Simulation summary

Formula & Space group & System & Theory & Remark & Result \\
\hline
AlGaMg & I4_1/amd & - & r²SCAN & - & enthalpy of formation 0.0 eV/atom \\
ZnAl2GeN4 & Pmn21 & - & HSE06 & - & calculated direct band gap 4.40 eV \\
VZrO4 & P2/c & - & r²SCAN & - & G 99 GPa; Young modulus 260 GPa \\
ScSbO3 & Pmmn & - & r²SCAN & - & total magnetic moment per atom 0.0 μ_B/atom \\
VTa16Mg7O48 & Fmmm & - & HSE06 & - & enthalpy of formation -3.0 eV/atom \\
ZrY5N6 & C2/m & Cl_{i} & r²SCAN & with one N atom pushed out of its site, with the framework broken & binding energy Eb of one inserted Cl atom -2.91 eV \\
Ti4AgIn & Cmmm & - & r²SCAN & - & G 38 GPa; Young modulus 103 GPa \\
plutonium & I4/mmm & - & r²SCAN & - & maximum local moment m_max 4.87 Bohr magnetons; μ_0M_s 0.00 T; absolute spin polarisation at the Fermi level 0.00 %; min(E_non-FM) − EFM -113.3 meV per magnetic atom \\